stannite copper iron tin sulfide(100), 10.8 Å thick by DFT-PBEsol (remark: not the ground state) => net spin moment 0.47 μ_B/atom
Cd2Ta2O7 (space group C2/m) by DFT-r2SCAN => mean bond length at the Ta site for 4-fold coordination 1.881 angstrom
tetragonal Ti2NiAl (space group P4/mmm), neutral vacancy on the nickel sublattice, supercell of 32 atoms by DFT-PBEsol => DOS within ~0.4 eV of EF 1.083 states/eV per atom
orthorhombic Ti2NbPt3(001) (space group Imma), 11.8 Å thick by PBEsol+DMFT => largest lasting magnetic moment of any d shell in the paramagnetic regime 0.458 Bohr magnetons, highest instantaneous on-site magnetic moment of the d electrons 1.831 Bohr magnetons, quasiparticle mass enhancement 1/Z 1.233